Calculated properties

crystal	functional	areal energy density of the interface [J/m²]
TiCo2Ga on β-Ga2O3(100)	r2SCAN	-0.43
NbN/InGaP2(001) contact	r2SCAN	1.19
VN on AlGaAs2(001)	r2SCAN	1.20
Mg on AlGaAs2(001)	r2SCAN	-0.04
ScCu/GaN(000-1) contact	r2SCAN	-1.08
Al on F-terminated diamond(001)	r2SCAN	-3.22
Yb3Ge5/AlGaSb2(001) contact	r2SCAN	0.17
Tm/3C-SiC(100) contact	r2SCAN	0.76
Tm/AlGaN2(0001) contact	r2SCAN	-2.41
Nb/AlSb(001) contact	r2SCAN	0.60
TaN on SiGe(001)	r2SCAN	0.15
Nb2Se3/SiGe(100) contact	r2SCAN	0.80
PtTe2/ZnO(000-1) contact	r2SCAN	1.17
Fe3Sn/AlN(0001) contact	r2SCAN	2.12
Tb on AlN(0001)	r2SCAN	0.08
Yb3Si5/Cd2SeTe(001) contact	r2SCAN	-0.15
Cr3Si/AlGaN2(0001) contact	r2SCAN	2.47
Ni/SiGe(110) contact	r2SCAN	-0.85
NbN/β-Ga2O3(-201) contact	r2SCAN	1.08
ZrCo2/GaN(000-1) contact	r2SCAN	1.01
ScAs/Cd2SeTe(110) contact	r2SCAN	0.49
Tl/InGaAs2(110) contact	r2SCAN	0.45
MoN/GaSb(110) contact	r2SCAN	1.27
Er/AlN(0001) contact	r2SCAN	0.06